Calculated properties

RPBE gives Al migration by the vacancy mechanism in Pt in Fm-3m (path: the lowest for long-range travel, on Pt's site, paired with a vacancy of Pt) a diffusion energy barrier of 1.03 eV. harmonic transition-state theory on RPBE//rev-vdW-DF2 predicts that the reaction Zr(CH3O)(MeCp)2* → Zr(CH3O)(MeCp)* + (MeCp)* on Al-terminated D023-ZrAl3(110) (remark: the barrier may be far too high, as the path may not begin at the reactant's lowest pose; no saddle was found on the path) has a log10 kf(200 °C) in s⁻¹ of 4.9, a log10 kf(300 °C) in s⁻¹ of 6.6, a log10 kf(400 °C) in s⁻¹ of 7.7 and a log10 of the reverse rate constant in s⁻¹ at 300 °C, per site at unit coverages of 2.9. HSE06 predicts that the Sn–Be complex (Sn_Ga–Be_Ga) in beta-gallium oxide in C2/m, monoclinic (charge +1, spin 1/2, on the Ga site with 4 O at a mean 1.84 Å and the Ga site with 6 O at a mean 2.00 Å, about Cs symmetry, nucleus: Ga with 6 O at 1.94 to 2.09 Å, 4.18 Å from the atom with the most spin, mean of 2 alike) has a ⁶⁹Ga quadrupole coupling constant of 9.81 MHz, an asymmetry parameter of the electric-field-gradient (EFG) tensor of 0.35 and an integrated spin magnetization in the atom's Voronoi volume of 0.000 electrons. PBEsol predicts that antisite disorder in RhSi in Pnma (long-range order parameter 0.50, where 1 is ordered and 0 random) (remark: the lattice partly rebuilt itself on relaxing; a cell changed shape, which a film might not allow; not fully relaxed) has a density of states at the Fermi level of 0.38 states/(eV atom) and a total energy per atom referenced to the perfect lattice of 0.278 eV atom⁻¹. r2SCAN gives a freestanding (111) thin film (t = 1.12 nm) of ruthenium aluminide in Pm-3m, cubic (13 atomic layers, both faces Al-terminated, with 6.5 F atoms/nm² adsorbed in an ordered layer on the top face) a DOS(EF) normalised by the number of atoms in the conductor of 0.906 states/(eV atom). r2SCAN+rVV10//rev-vdW-DF2 predicts that SiH2I2(ads) → SiHI2(ads) + H(ads) on Mo3Si(110) (Si termination, Cl precoverage 8.9 nm⁻²) (1.35 nm² cell) (remark: not checked against measurements; it may split as it lands; the surface itself rearranges) has a ΔrE for separately adsorbed species of 0.75 eV. r2SCAN gives the Li–Sc complex (Li_i–Sc_Hf) in monoclinic hafnium oxide in P21/c, monoclinic (charge 0) (remark: such values missed their lab check) a mean initial-state O 1s binding energy shift of 2 atoms at 1.7 Å from the defect centre, relative to the pristine crystal of -0.19 eV, a ΔEB(O 1s) w.r.t. perfect bulk (initial-state approx., 1 atom, 1.8 Å from defect center) of -0.12 eV, a ΔEB(O 1s) w.r.t. perfect bulk (initial-state approx., 1 atom, 2.4 Å from defect center) of -0.26 eV, an initial-state O 1s BE shift vs. pristine bulk (one atom at 2.8 Å from the defect center, lower-valued of 2 distinct environments there) of -0.09 eV, an initial-state O 1s core-level binding energy shift relative to the pristine crystal, averaged over 2 atoms at 2.8 Å from the defect center (higher value of 2 inequivalent site types at that distance) of 0.15 eV and a ΔEB(O 1s) w.r.t. perfect bulk (initial-state approx., 1 atom, 2.9 Å from defect center) of -0.05 eV. HSE06-D3(BJ) on r2SCAN+rVV10 geometries predicts that a bilayer of ZrSSe (S-Zr-Se from the bottom) on ZrS2 in AbC BaC stacking (sites lettered from the bottom, anions in capitals, strained to a common lattice) (remark: not checked against measurements; sensitive to the layer spacing, which this method didn't relax) has a relative stacking energy (AbC AcB set to zero) of -0.84 meV per unit cell. PBEsol on rescaled r2SCAN geometries gives the V_Al–He complex in nickel monoaluminide in Pm-3m, cubic (He next to 7 Al and 7 Ni, one Ni atom moved from its own site to a site of Al, including the vacancy's formation, He taken from He gas, removed Al referred to the pure element) (remark: not checked against measurements) a heat of solution without zero-point correction of 3.98 eV and a dissolution energy with r2SCAN zero-point correction of 4.07 eV. HSE06 on r2SCAN geometries predicts that an O atom (bonded to 4 In; 3.21 Å from the defect) at an O vacancy with one H 2.5 Å away (charge -1; as H on metal; the missing O was bonded to 4 In; the metals nearest to the vacant site are In at 1.9 Å, In at 2.0 Å, In at 2.0 Å, In at 2.4 Å and In at 3.7 Å) in amorphous mixed oxide of indium, gallium and zinc in the atomic proportions 4:1:1 (remark: such values missed their lab check; a learned potential made the glass; the structure isn't a minimum in HSE06; it may ionize in a larger cell; metals trap two of the electrons, and in HSE06 such forms are almost never as stable as charge +1; includes a lasting rearrangement of the glass) has a C_Q (e²qQ/h) of ¹⁷O of -2.45 MHz. r2SCAN gives an O atom (bonded to 1 In and 3 Zn; 2.51 Å from the defect) at an O vacancy with one H 4.1 Å away (charge -1; as H on metal; the missing O was bonded to 1 In and 3 Zn; the metals nearest to the vacant site are In at 1.4 Å, Zn at 1.8 Å, Zn at 2.1 Å, Zn at 2.7 Å and Zn at 3.3 Å) in a-InZnO (In:Zn = 1:3) (remark: such values missed their lab check; a learned potential made the glass; it may ionize in a larger cell; metals trap two of the electrons, and in HSE06 such forms are almost never as stable as charge +1) a C_Q (e²qQ/h) of ¹⁷O of -1.24 MHz and an EFG tensor asymmetry of 0.33. LAK ΔSCF on r2SCAN geometries predicts that an N atom (bonded to 4 Ti at 1.91 to 2.35 Å and 1 La at 2.35 Å; bonded to the added La; 0.3 Å into the electrode from the electrode's outer plane) at La on Ti's site (0.6 Å outside the electrode's outer plane) in a stack of monoclinic ZrO2(010) between TiN(001) electrodes with 5.5 more O per nm² (remark: atoms' shifts narrowly missed their lab check; one small model of the interface) has an EB(N 1s, with defect) − EB(N 1s, same atom without defect) of -0.45 eV. DD-PBE0 on HSE06 geometries predicts that In on Si's site next to interstitial Co in diamond cubic Si in Fd-3m (charge 0, spin 1, about C3v symmetry, nucleus: Co with 9 Si at 2.46 to 2.80 Å and 1 In at 2.57 Å, part of the defect and with the most spin) has an integrated spin magnetization in the atom's Voronoi volume of 1.585 electrons. HISS predicts that an As vacancy near the interface of pseudomorphic In0.5Ga0.5As on InP(001) (0.8 Å into the In0.5Ga0.5As from interface 1) (remark: one site in one model; one charge is only metastable; the same calculation in HSE06 missed its lab check) has a defect transition level (+3/+1) above EV of In0.5Ga0.5As of -0.07 eV, a defect transition level (+2/+1) above EV of In0.5Ga0.5As of -0.27 eV, a defect transition level (+1/0) above EV of In0.5Ga0.5As of 0.86 eV, a defect transition level (+1/-1) above EV of In0.5Ga0.5As of 0.86 eV, a defect transition level (0/-1) above EV of In0.5Ga0.5As of 0.86 eV and a defect transition level (-1/-2) above EV of In0.5Ga0.5As of 1.34 eV. ωB97M-V/SMD//B3LYP-D4 gives HF2⁻-mediated Si–Ge bond breaking with NH4⁺ participation in the SiGe model compound SiH(GeH3)2-GeH3 in water (3 further explicit waters, etchant at 1 mol/L, its parts already together, associative path) (remark: this method missed its lab check; ωB97M-V's barriers for Ge and SiGe are far above those from measured etch rates) a gas-phase electronic energy term in the Gibbs free energy barrier ΔG‡ at 25 °C of 72.2 kJ mol⁻¹, a contribution of implicit solvation to the free energy of activation at 25 °C of -25.6 kJ mol⁻¹, a ZPE contribution to ΔG‡ at 25 °C of -4.2 kJ mol⁻¹, a thermal contribution to the activation enthalpy (excluding zero-point energy) at 25 °C of 0.6 kJ mol⁻¹ and a contribution of the entropy of activation to ΔG‡ at 25 °C (−TΔS‡) of 52.9 kJ mol⁻¹. LC-ωPBE-D3(BJ)/SMD//B3LYP-D4 gives F⁻-induced Hf–O bond scission in the HfO2 model cluster Hf(OH)3-OHf(OH)3 in water (6 further explicit waters, etchant at 1 mol/L, a path on which the metal first binds the new group) (remark: this method missed its lab check; the metal has fewer neighbors than in many solids, so may react far more easily than its film; the metal may hold too few waters; ωB97M-V's barriers on metals are below measured ones; forms with a further bridge, which can be much lower, were left out) a Gibbs free energy barrier at 25 °C (largest rise from the reactants or any preceding minimum) of 50.2 kJ mol⁻¹ and a log10 k (Eyring, per bond, k in s⁻¹, 25 °C, 1 M etchant) of 4.0. ωB97M-V//ωB97X-D3(BJ) gives the gas-phase dissociative electron attachment e⁻ + Hf(GeH3)(NMe2)3 → Hf(NMe2)3⁻ + GeH3 (remark: not checked against measurements) a thermodynamic threshold energy at 0 K of 3.08 eV. rev-vdW-DF2 predicts that the band of the symmetric Mo-Si stretch of SiH bonded to three Mo (one mode per cell) at the reacting site before the step SiH3* → SiH2* + H* (earlier: SiH4 dissociates at its bond to H) on Mo(110) (clean) (1.1 nm² cell) has a mean length of the bonds involved in the stretch of 2.547 Å. r2SCAN predicts that Na migration by the vacancy mechanism in MoP in P-6m2 (on Mo's site, paired with a vacancy of Mo) (remark: a structure wasn't relaxed in its final electronic state) has a QTAIM charge of Na in the ground-state configuration of 0.79 e, a magnetic moment of Na in the lowest-energy state of 0 μB, a relaxation volume in the lowest-energy state of 4.8 Å3, a nearest sodium-phosphorus separation in the lowest-energy state of 2.55 Å and a nearest sodium-molybdenum separation in the lowest-energy state of 3.18 Å. r2SCAN+rVV10 on r2SCAN geometries predicts that a single Cr atom inserted into an amorphous SiCN:H network with 39 at.% H (Fermi level at mid-gap) (remark: not checked against measurements; the glass is a bond-switching model; no lower charge was tried) has an energetically favoured charge state of 0.00 e. HSE06 on r2SCAN+rVV10 geometries predicts that polar orthorhombic (Pca21) HfO2 with Sc on 9.38% of the cation sites and P on 9.38% of the cation sites (stress-free, one quasi-random Hf26Sc3P3O64 cell, lowest unconstrained path found for polarization reversal in 32 formula units) (remark: the saddle is unconfirmed) has a calculated energy gap (at the transition state) of 5.05 eV. r2SCAN+rVV10 gives a single Pb adatom on clean AlN(10-10) (remark: this method missed its lab check on barriers; assumes that the spin changes freely along the path) a minimum activation energy for surface diffusion by hopping of 0.240 eV and a hopping diffusion barrier along the second easiest direction of 1.120 eV. HSE06 on r2SCAN geometries gives Na on Cd's site at the Te core of the Frank partial of interstitial type in cadmium telluride in F-43m, cubic (Burgers vector 1/3⟨111⟩, line along ⟨110⟩, fault plane (111), lowest core structure found, one defect per 18.5 Å of line) (remark: not checked against measurements; includes the potential of a charged line, which depends on the cell) a +1/-1 charge-state transition energy at the dislocation core, referenced to the bulk valence band edge of 0.69 eV. PBE0-D3(BJ)/SMD//B3LYP-D4 gives the aqueous cleavage of the Zn-O bond of Zn(OH)(H2O)2-OIn(OH)2(H2O) (a cluster model of an oxide of In, Ga, Zn or Sn, such as IGZO or ITO) by HF2⁻ (3 further explicit waters, etchant at 1 mol/L, a path on which the metal first binds the new group) (remark: this method missed its lab check; includes the metal's uptake of water; the metal may hold too few waters; forms with a further bridge, which can be much lower, were left out) a Gibbs free energy change at 25 °C from the separated reactants to transition state 1 (Zn-F bond-forming step) of 4.8 kJ mol⁻¹, a G(intermediate) − G(separated reactants) at 25 °C (bond intact, new non-aqua ligand on the metal) of -34.4 kJ mol⁻¹, a Gibbs free energy of TS2 (Zn–O bond cleavage) relative to the separated reactants at 25 °C of 1.2 kJ mol⁻¹ and a G(product complex) − G(separated reactants) at 25 °C of -26.0 kJ mol⁻¹. harmonic transition-state theory on optB88-vdW//rev-vdW-DF2 gives the formation of Mo(NH2)I2* and H* from Mo(NH3)I2* on the Mo/N-terminated β-Mo2N(001) slab (remark: the same calculation in rev-vdW-DF2 missed its lab check on barriers; the program warned about an electronic state; the barrier may be too low, as DFT didn't follow the whole path) a log10 of the reverse rate constant in s⁻¹ at 300 °C, per site at unit coverages of -2.0. HSE06 gives a Ga dangling bond (backed by three N) with added F near the interface of Si3N4 on the polar faces of GaN (0.6 Å into the GaN from interface 1, the Ga face, (0001), of GaN against Si3N4) (remark: one site in one model; the defect moves or rebonds away from this site; the site was built around H, so may be tight; a lower structure may be missing; the passivant also bonds to other atoms; not checked against measurements) a binding energy (bound if positive) versus interstitial F at a depth of 4.9 Å in GaN, Fermi energy at the CBM of GaN of 3.26 eV. LAK on r2SCAN geometries predicts that the F-43m AlSb host with tin incorporated at 3.12% of the aluminum lattice positions (5.4×10²⁰ cm⁻³) (periodic array of neutral dopants, at the undoped r2SCAN+rVV10 lattice, no spin-orbit coupling) (remark: not checked against measurements; its carriers are neither clearly free nor bound) has a calculated average majority-spin in-gap impurity band energy relative to the VBM of 1.46 eV, a calculated lower edge of the majority-spin in-gap impurity band relative to the VBM of 1.10 eV, a calculated height of the majority-spin in-gap dopant band top above the VB edge of 1.58 eV, a degree of filling of the spin-majority impurity band in the forbidden gap of 88 %, a proportion of the impurity-induced majority-spin gap states residing on tin of 21 % and a contribution of the atoms neighboring Sn to the majority-spin in-gap impurity band of 49 %. PBEsol gives a 4-atom Nb cluster on bare β-Si3N4(0001) (unreacted with the surface) (remark: the same calculation in r2SCAN+rVV10 missed its lab check; an atom lies within the surface; the surface is metastable, as it has a lower form) a heaped or upright minus flat-lying energy difference of -0.97 eV. RPBE//rev-vdW-DF2 gives the reaction 19/13 ZrAl3(s) + ZrCpCl3(g) → 11/13 Al4C3(s) + AlCl3(s) + 32/13 ZrC(s) + 5/2 H2(g) (remark: this method missed its lab check, putting depositions too far uphill) a reaction energy (electronic) of 0.41 eV, a Gibbs free energy of reaction at 200 °C and 1 bar partial pressure of each gas of -0.43 eV, a Gibbs free energy of reaction at 300 °C and 1 bar partial pressure of each gas of -0.48 eV and a Gibbs free energy of reaction at 400 °C and 1 bar partial pressure of each gas of -0.54 eV. rev-vdW-DF2 gives atomic F on the Ni-terminated δ-Ni2Si(100) surface (axes b < a < c, the most weakly bound atom of an adsorbed layer of 9.6 F atoms/nm² (5 per cell), with the others left on the surface, most stable site) (remark: the layer reconstructs the surface, and other reconstructions may be lower; metastable, as a structure with another adatom moved lies lower) a F height above the topmost atoms of the clean surface of 1.68 Å, a nearest-neighbor F–Si distance of 1.70 Å, a nearest-neighbor F–Ni distance of 2.07 Å, a distance between F and its nearest F neighbour in the adsorbed layer of 2.47 Å and a F Bader charge of -0.79 e. r2SCAN+rVV10//rev-vdW-DF2 predicts that the reaction Cu(hfac)(vtms)(g) + 18/5 H2O(g) → Cu(s) + vtms(g) + 14/5 CO2(g) + 11/10 C2H2(g) + 6 HF(g) (hfac: hexafluoroacetylacetonate, vtms: vinyltrimethylsilane, SiC5H12) (remark: this method missed its lab check, putting depositions too far uphill) has a reaction energy (electronic) of 1.35 eV, a Gibbs free energy of reaction at 200 °C and 1 bar partial pressure of each gas of -3.59 eV, a Gibbs free energy of reaction at 300 °C and 1 bar partial pressure of each gas of -4.53 eV and a Gibbs free energy of reaction at 400 °C and 1 bar partial pressure of each gas of -5.48 eV. HISS gives H interstitial in amorphous In-Ta-O (In:Ta = 5:1) (remark: a learned potential made the glass; not checked against measurements; leaves out levels buried in the valence band; some of its traps are shallow in r2SCAN, and may ionise in a larger cell) a SD of the filled KS defect eigenvalue over sites, q = -1, OH plus trapped electron pair of 0.29 eV.